Computed values

K3NiPd3O8 (space group C2/m) by r²SCAN+U → avg. Bader charge (K) 0.85 e, avg. Bader charge (Ni) 1.27 e, avg. Bader charge (Pd) 1.38 e, avg. Bader charge (O) -0.99 e